Computed values

With r²SCAN+rVV10, we obtain for tetragonal Tl5LaCl8 (I-4) a number of electrons in occupied 3p states per Cl atom of 5.4 and a normalized first moment of the occupied Cl 3p projected density of states about the VBM of -1.85 eV.

Calculations on tetragonal Pd2AuBi (P4/mmm) with DFT-r2SCAN yield an average volume of palladium atoms by Bader partitioning of 17.1 Å³, an average volume of gold atoms by Bader partitioning of 19.3 Å³ and an average volume of bismuth atoms by Bader partitioning of 20.2 Å³.

With DFT-HSE06, we obtain for tetragonal Cs2KErF6 (I4/m) (remark: 4f levels left out) a calculated band gap of 8.80 eV.

Calculations on tetragonal Ba2Ir3PdSn4 (P-4m2) with DFT-r2SCAN yield a Ba 5d projected DOS at the Fermi level (states/eV per Ba atom) of 0.58, an Ir 5d projected DOS at the Fermi level (states/eV per Ir atom) of 0.75, a Pd 4d projected DOS at the Fermi level (states/eV per Pd atom) of 0.30, a Sn 5s projected DOS at the Fermi level (states/eV per Sn atom) of 0.062 and a Sn 5p projected DOS at the Fermi level (states/eV per Sn atom) of 0.55.